BaGaAs (P3m1) by DFT (PBEsol) => elastic stiffness constant C44 38.20 GPa, isotropic Poisson ratio (VRH) 0.271, speed of sound (longitudinal, polycrystalline) 3.604 km/s, transverse wave speed c_T in a polycrystalline solid 2.021 km/s, Θ_D (elastic) 221.8 K
B4N2PAs (R3m), +0.8% uniaxial strain along [11-20] by DFT (PBEsol) => density of electronic states g(E) within roughly 0.2 eV on either side of the Fermi level 0.042 states/eV per atom, strain energy 0.497 meV/atom, uniaxial stress (+ tensile, − compressive) 2.272 GPa
HfSnSe2Te2 (P-3m1) by rev-vdW-DF2 (remark: without LO-TO splitting) => top zone-centre optical mode 232 cm^-1
Ag₂CaSnSe₄ (I-42m, #121) by DFT (PBEsol) => lowest zone-center optical phonon frequency (negative if imaginary) 13.87 cm^-1
Hf3TiC4 (P4/mmm) by PET-MAD-S 1.6 (machine-learned potential) => ΔH_f -1.1 eV/atom
Zn₃Cu (I4/mmm, #139) by PET-MAD-S 1.6 (machine-learned potential) => ΔH_f -0.1 eV/atom [lab value: Zn3Cu (phase not stated): formation enthalpy -30.1 kJ/mol (298 K)]
spinel ZnIn₂O₄ by r2SCAN meta-GGA => mean electronic dielectric constant ε_∞ 4.219, static refractive index n(0) averaged over directions 2.054, birefringence (n_e − n_o) 0.000
ordered Cd₀.₈Hg₀.₂S₀.₈Se₀.₂ (R3m, #160) by optB86b-vdW (remark: doubtful: it includes the strain energy of another functional's geometry) => ΔH_f -0.6 eV/atom
Sb₃AlN₃P (P3m1, #156) by r2SCAN meta-GGA (remark: without LO-TO splitting) => top zone-centre optical mode 646 cm^-1
ordered Mo₀.₅W₀.₅S₃ (P4/n, #85) by DFT (PBEsol) (remark: doubtful: it relaxed to a cell whose proportions differ from the given one's by over 8%) => lowest zone-center optical phonon frequency (negative if imaginary) 20.41 cm^-1, mean electronic dielectric constant ε_∞ 10.54, static refractive index n(0) averaged over directions 3.247
K₂WOCl₅ (I4mm, #107) by r2SCAN meta-GGA (remark: without LO-TO splitting) => top zone-centre optical mode 969 cm^-1
ScInAlN₃ (P3m1, #156), +2% isotropic strain within the (0001) plane by QSGW => calculated electronic band gap 3.4 eV
ordered Cd₀.₂Hg₀.₂Zn₀.₆S₀.₆Te₀.₄ (Cm, #8) by HSE06 hybrid DFT => ΔH_f -0.6 eV/atom
YTlGeI₆ (P312, #149) by r²SCAN+SOC => electron effective mass 1.01 m_0
AgZnInSeS₂ (P1, #1) by r2SCAN meta-GGA => highest zone-center phonon frequency of the computed cell 342.6 cm^-1, mixing energy relative to AgZnInS₃ and AgZnInSe₃ in the Cm structure 3.722 meV/atom
Ta₂GaB (P6₃/mmc, #194) by HSE06 hybrid DFT => density of electronic states g(E) within roughly 0.2 eV on either side of the Fermi level 0.193 states/eV per atom